Simulation summary

Compound & Case & Functional & Remark & Result \\
\hline
Si(100)-(2×1), with one H on each dimer atom, carrying the product of Ru(chd)(CO)3 → Ru(chd)(CO)2* + CO & H2 adsorbed, A = 1.18 nm², P = 10 Pa & transition-state theory on r2SCAN+rVV10 & not checked against measurements & common logarithm of the fraction of sites occupied by the intact molecule at equilibrium at 250 °C, disregarding reactions -7.5 \\
β-Si₃N₄(0001) with Si-H and NH surface densities of 6.0 and 6.0 nm⁻² & tricarbonyl(trimethylenemethane)ruthenium adsorbed, A = 1.50 nm², P = 10 Pa & transition-state theory on ωB97M-V//r2SCAN+rVV10 & not checked against measurements & common logarithm of the fraction of sites occupied by the intact molecule at equilibrium at 250 °C, disregarding reactions -8.2 \\
methylated amorphous SiO2 (a model of SiOCH), with 2.8 Si-CH3 and 1.4 OH per nm², carrying the product of O-H* + Mo(cht)(CO)3 → O-Mo(CO)3(cht·H)* & reaction Mo(CO)3(cht·H)* + H2 → Mo(CO)2(cht·H)(H2)* + CO, A = 1.45 nm², P = 10 Pa & transition-state theory on HSE06-D3(BJ)//r2SCAN+rVV10 & not checked against measurements; an unconfirmed saddle; one patch of a glass that a learned potential made; the ligand could probably leave far faster unaided; the precursor's own reaction is doubtful; the slab may have a lower form; with estimated vibrations & log10 of the forward rate constant from the adsorbed state (s⁻¹) at 250 °C 1.5 \\
disordered RuO₂/Ru(0001) with 3.8 OH nm⁻², a stand-in for ruthenium's native oxide & H2O adsorbed on a full inhibitor layer of acetylacetone (enol) (bound by Hacac + OH* → C5H7O2* + H2O; 2.5 per nm²), A = 1.57 nm², P = 10 Pa & transition-state theory on optB88-vdW//r2SCAN+rVV10 & r2SCAN+rVV10 missed its lab check on layers' densities and losses; its electronic state is in doubt; one patch of a glass that a learned potential made & common logarithm of the fraction of sites occupied by the intact molecule at equilibrium at 250 °C, disregarding reactions -3.1 \\
bare Ru(0001) surface & reaction Hf(MeCp)2Me2 → C14H19Hf* + H* (by C-H scission; Hf(MeCp)2Me2 = dimethylbis(methylcyclopentadienyl)hafnium) at a full inhibitor layer of aniline (bound by aniline → C6H6N* + ½ H2; 1.9 per nm²), less one molecule per cell,, A = 1.57 nm², P = 10 Pa & transition-state theory on optB88-vdW//r2SCAN+rVV10 & not checked against measurements; with estimated vibrations & log10 of the forward rate constant from the adsorbed state (s⁻¹) at 250 °C 8.6; log10 of the reverse rate constant in s⁻¹ at 250 °C 11.2; lg of the reactive collision probability at the surface at 250 °C 0.0 \\
bare NiAl(110) slab & reaction Ru(EtCp)2 → C14H17Ru* + H* (by C-H scission; Ru(EtCp)2 = bis(ethylcyclopentadienyl)ruthenium) at a full inhibitor layer of butanethiol (bound by BuSH → C4H9S* + ½ H2; 6.5 per nm²), supercell area of 0.92 nm² & optB88-vdW//r2SCAN+rVV10 & not checked against measurements; a surface atom is drawn up, over an unknown barrier; an inhibitor lifts off the surface, over an unknown barrier; crowded by its periodic images; from a constrained structure, not a true saddle; includes a rearrangement of the surface; its electronic state is in doubt & barrier height measured from the adsorbed state 3.20 eV \\
amorphous Al₂O₃ with 7.2×10¹⁴ OH/cm² & bis(acetylacetonato)dicarbonylruthenium adsorbed, A = 2.22 nm², P = 10 Pa & transition-state theory on r2SCAN+rVV10 & not checked against measurements; one patch of a glass that a learned potential made; the slab has a lower form & common logarithm of the fraction of sites occupied by the intact molecule at equilibrium at 250 °C, disregarding reactions -3.6 \\
bare Cu(111) surface & reaction Ru(EtCp)2 → Ru(EtCp)* + EtCp* (Ru(EtCp)2 = bis(ethylcyclopentadienyl)ruthenium) at a full inhibitor layer of 1,2-ethanedithiol (bound by ethanedithiol → C2H5S2* + ½ H2; 6.1 per nm²), less one molecule per cell,, supercell area of 1.48 nm² & r2SCAN+rVV10 & not checked against measurements; a surface atom is drawn up, over an unknown barrier; from a constrained structure, not a true saddle; the reference layer relaxed to a lower form & energy of the transition state with respect to the separated reactants 2.87 eV; barrier height measured from the adsorbed state 3.70 eV \\
bare W(110) & reaction HfCl4 → HfCl3* + Cl* at a full inhibitor layer of acetone (bound by acetone → C3H5O* + ½ H2; 4.7 per nm²), less one molecule per cell,, 1.48 nm² cell, gas at 10 Pa & transition-state theory on r2SCAN+rVV10 & not checked against measurements; a lower path may exist; from a constrained structure, not a true saddle; no saddle was found; the product can fall back, so it assumes a further step that takes 1 s; with estimated vibrations & log10 of the net rate per site in s⁻¹ at 150 °C, for this reaction in the absence of competing ones -4.1; log10 of the net rate per site in s⁻¹ at 250 °C, for this reaction in the absence of competing ones -6.0; log10 of the net rate per site in s⁻¹ at 350 °C, for this reaction in the absence of competing ones -7.3 \\
bare TiN(100) slab & reaction Cu(dmap)2 → C10H23CuN2O2* + H* (by C-H scission, with the H going to the surface's N; Cu(dmap)2 = bis(1-dimethylamino-2-propoxo)copper), A = 1.78 nm², P = 10 Pa & transition-state theory on r2SCAN+rVV10 & this method missed its lab check on sticking probabilities; the adsorbed molecule has a nearly broken bond; the product can fall back, so it assumes a further step that takes 1 s; with estimated vibrations & log10 of the net rate per site in s⁻¹ at 150 °C, for this reaction in the absence of competing ones -15.0; log10 of the net rate per site in s⁻¹ at 250 °C, for this reaction in the absence of competing ones -12.1; log10 of the net rate per site in s⁻¹ at 350 °C, for this reaction in the absence of competing ones -10.1; log10 of the net rate per site in s⁻¹ at 450 °C, for this reaction in the absence of competing ones -8.7 \\
bare Ta(110) surface & reaction Ru(EtCp)2 → C14H17Ru* + H* (by C-H scission; Ru(EtCp)2 = bis(ethylcyclopentadienyl)ruthenium), supercell area of 1.23 nm² & RPBE//r2SCAN+rVV10 & r2SCAN+rVV10 missed its lab check on barriers & energy of the transition state with respect to the separated reactants -0.48 eV \\
bare Mo(110) surface & reaction [C4H9S]* + MoO2Cl2 → Cl* + [C4H9S]MoO2Cl* at a full inhibitor layer of butanethiol (bound by BuSH → C4H9S* + ½ H2; 5.9 per nm²), less one molecule per cell,, supercell area of 1.54 nm² & optB88-vdW//r2SCAN+rVV10 & not checked against measurements; the top may be a constrained point on the way into the layer; the top of the way in, as none of the reaction's own was located & energy of the transition state with respect to the separated reactants -0.22 eV \\